DFT results

| Compound | Space group | Theory | Result |
|---|---|---|---|
| CuMnInSe₃ | P4̄ | r2SCAN+rVV10 with independent particles and HSE06's gap | independent-particle electronic dielectric constant 7.49; absorption coefficient at 589 nm 6.00 per μm |
| Mn₃MoO₆ | R3̄ | r2SCAN+U with independent particles and r2SCAN+U's gap | independent-particle electronic dielectric constant 7.93; absorption coefficient at 589 nm 24.89 per μm; photovoltaic efficiency limit for an absorber thickness of 30 nm 13.2 % |
| TiV₂O₄ | Fd3̄m | r2SCAN+U with independent particles and r2SCAN+U's gap | independent-particle electronic dielectric constant 7.11; absorption coefficient at 589 nm 20.22 per μm; photovoltaic efficiency limit for an absorber thickness of 30 nm 17.82 % |
| Y₅W₂O₁₂ | C2/m | r2SCAN+U with independent particles and r2SCAN+U's gap | independent-particle electronic dielectric constant 5.01; absorption coefficient at 589 nm 0.35 per μm; photovoltaic efficiency limit for an absorber thickness of 30 nm 4.9 % |
| Cu₃Co₃Te₂O₁₂ | R3̄ | r2SCAN+U with independent particles and r2SCAN+U's gap | independent-particle electronic dielectric constant 4.83; absorption coefficient at 589 nm 3.83 per μm; photovoltaic efficiency limit for an absorber thickness of 30 nm 6.0 % |